DFT results

* Al4 As4 Ga1 In1 Sb2 (Cm, no. 8): PBEsol+D3 (remark: doubtful: it includes the strain energy of another functional's geometry) formation energy from the elements -0.3 eV/atom
* Co1 Ni2 Te2 (Ibam, no. 72): MS-B86bl (remark: doubtful: it includes the strain energy of another functional's geometry) formation energy from the elements -0.1 eV/atom
* melilite-type Ba₂MgGe₂O₇: vdW-DF2 (remark: doubtful: it includes the strain energy of another functional's geometry) formation energy from the elements -2.6 eV/atom
* ordered ScP₀.₅As₀.₅ (P6₃/mmc, no. 194): AM05 (remark: doubtful: it includes the strain energy of another functional's geometry) formation energy from the elements -1.4 eV/atom
* Al2 Ir2 Ni1 Ru3 (P4/mmm, no. 123): r²SCAN formation energy from the elements -0.3 eV/atom
* La1 O2 (P1̄, no. 2): HSE06 (remark: doubtful: it includes the strain energy of another functional's geometry) formation energy from the elements -2.8 eV/atom
* Ge1 O8 Si1 Zn4 (I4̄, no. 82): HSE06 formation energy from the elements -1.9 eV/atom
* Cu4 Y1 Zn2 (I4/mmm, no. 139): vdW-DF-cx (remark: doubtful: it includes the strain energy of another functional's geometry) formation energy from the elements -0.2 eV/atom
* Hf2 S9 Se1 Sn3 (Cm, no. 8): r2SCAN+D3(BJ) formation energy from the elements -1.1 eV/atom
* Al4GaN3As2 (P1): r²SCAN formation energy from the elements -0.8 eV/atom
* F3 In1 K1 (R3̄, no. 148): r²SCAN formation energy from the elements -2.7 eV/atom
* Na2SrO2 (P-3m1): r²SCAN formation energy from the elements -2.0 eV/atom